Calculated properties

Crystal & System & Method & Remark & Segregation energy at the most stable site, relative to the most stable site in bulk W (negative = bound) [eV] \\
\hline
C at the Σ5 (310)[001] symmetric tilt grain boundary in bcc W & 1.26 solute atoms per nm² & PBEsol & the same calculation in r2SCAN missed its lab check & -2.89 \\